{"compound": "zinc-blende GaP", "space_group": "F-43m", "system": "on the r2SCAN structure", "experimental value": "electronic permittivity 9.11 (zincblende, 300 K, derived from refractive index data)", "method": "r2SCAN with independent particles and G0W0's gap", "high-frequency dielectric constant": 8.70}
{"compound": "orthorhombic perovskite LaGaO₃", "method": "BLYP", "high-frequency dielectric constant": 5.00}